First-principles data

## Li1 Mo1 Na1 O6 Zr1 (space group R3, rhombohedral)
PBEsol results
E_form: -2.46 eV/atom

## Cd2Al4Se7S (space group R3m)
PET-MAD-S 1.6 (machine-learned potential) results
E_form: -0.95 eV/atom